Computed values

An In atom (bonded to 5 O; to 6 O without the defect; 2.60 Å from the defect) at an O vacancy holding two H (charge +2; as one H on metal and a hydroxyl; the missing O was bonded to 1 In and 3 Zn; nearest metals Zn at 1.9 Å, Zn at 2.0 Å, Zn at 2.4 Å, In at 2.6 Å and Ga at 3.1 Å) in amorphous In-Ga-Zn oxide (In:Ga:Zn = 1:1:4) was studied in LAK on r2SCAN geometries (remark: such values missed their lab check, which had only other elements; a learned potential made the glass), where its ¹¹⁵In NQCC (C_Q) equals 90 MHz.

the RuOI2 + O⁻ channel of DEA to gaseous RuO2I2 was studied in B2GP-PLYP-D3(BJ)//ωB97X-D3(BJ) (remark: not checked against measurements; a ground state's spin is unsure), where its thermodynamic threshold energy at 0 K equals 3.19 eV.

Within HSE06 on r2SCAN geometries (VASP), Pt interstitial at the (111) CTB in Si (Fd-3m) (charge 0, relative to its lowest site in the bulk) (remark: not checked against measurements) is found to have a relative energy of the site adjacent to 6 silicon atoms at a distance of 1.4 Å from the middle of the fault of -0.192 eV.

Mo(110) with adsorbed HI was studied in detailed balance with unit sticking on r2SCAN+rVV10//rev-vdW-DF2 (remark: the same calculation in rev-vdW-DF2 missed its lab check on binding energies; some starts fell apart, so it may be short-lived), where its log10 of the thermal desorption rate constant k_des in s⁻¹ at 200 °C equals 4.8, its log10 of the thermal desorption rate constant k_des in s⁻¹ at 300 °C equals 6.6 and its log10 of the thermal desorption rate constant k_des in s⁻¹ at 400 °C equals 7.8.